Calculated properties

- ZrTiN₂O in Cc, #9, -3% (001) biaxial strain: PBE electron effective mass m* 1.11 m_0
- Ba₂ZrSnO₆ in P4/mmm, #123: PBE electron effective mass m* 0.30 m_0
- In₃Ga₂AlP₆ in Cm, #8: PBEsol electron effective mass m* 0.16 m_0
- antifluorite lithium telluride, at 0.5 gigapascals: r2SCAN electron effective mass m* 0.35 m_0
- low quartz (silica), -2.4% (0001) biaxial strain: PBEsol electron effective mass m* 0.49 m_0; vs measured: SiO2 (amorphous): electron mass 0.5 m_e (film, tunnelling effective mass, thermally grown thin oxide, Fowler-Nordheim tunnelling)
- cubic MgPb₂TeO₆: PBE electron effective mass m* 0.46 m_0
- ordered Ge₀.₅Si₂.₅N₄ in I4̄, #82: r2SCAN electron effective mass m* 0.68 m_0
- Ag2LiScCl6 in Fm-3m, at 4.5 GPa: PBE electron effective mass m* 0.34 m_0
- Sn2Pt2S7Se in Cm, +3% uniaxial strain along [100]: r2SCAN+rVV10 electron effective mass m* 0.57 m_0
- barium aluminum tantalate in Fm3̄m, #225: WC electron effective mass m* 0.84 m_0
- CdHg₅Te₆ in C2, #5: PBEsol electron effective mass m* 0.37 m_0
- In₂GaAlO₆ in P6̄m2, #187, uniaxial strain ∥ [0001]: +2.4%, transverse dimensions constant: PBEsol electron effective mass m* 0.22 m_0